Calculations on the point defect Cr_Sc in cubic scandium sesquioxide (lattice site of multiplicity 8 and Wyckoff letter a, bonded to 6 O, bond lengths averaging 2.12 Å) with DD-RSH-CAM (remark: this charge state isn't settled) yield a Cr–O nearest-neighbour bond length for charge -3 of 2.08 Å and a Δr(Cr) from the lattice site, q = -3 of 0.05 Å.